Nb5Se4(101) surface in #87, 6.4 Å thick film by SG4 → vacuum work function 3.7 eV
Al5CoCu2Rh2(010) surface in #38, 8.3 Å thick film by EV93 → vacuum work function 4.3 eV
Mg3Ir2Ag in P4/mmm, (110) surface, 9.0 Å film by MS-PBEl → vacuum work function 4.2 eV
NiZn3Zr4(110) surface in #123, 6.9 Å thick film by HSE06 → vacuum work function 4.0 eV
CaFeSn3(100) surface in #107, 7.1 Å thick film by HSE06 (remark: doubtful: the cells may differ in a second way, such as a distortion that only some of them made, so their differences needn't come from the stated change) → vacuum work function 3.9 eV
Al5As2P3(100) surface in #5, 4.4 Å thick film by LDA → vacuum work function 4.9 eV
IrTa(001) surface in #51, 4.8 Å thick film by r2SCAN+SOC → vacuum work function 4.6 eV
AgCaSr(100) surface in #107, 9.5 Å thick film by HSE06 → vacuum work function 3.0 eV
B2IrNi3(110) surface in #12, 10.1 Å thick film by r2SCAN → vacuum work function 5.1 eV
Pd6AgZn2 in Fmmm, (001) surface, 12.0 Å film by SOGGA → vacuum work function 5.0 eV
MgPt2Ti2(101) surface in #127, 9.6 Å thick film by r2SCAN → vacuum work function 3.7 eV
Pd6SnTe2 in I4mm, (100) surface, 4.0 Å film by r2SCAN (remark: doubtful) → vacuum work function 4.8 eV